1. Cu2Al2Te3Se (C2), element: Al: r2SCAN, with a core hole mean Al 2p3/2 binding energy with a core hole 73.83 eV, range of the Al 2p3/2 binding energies over the sites 0.00 eV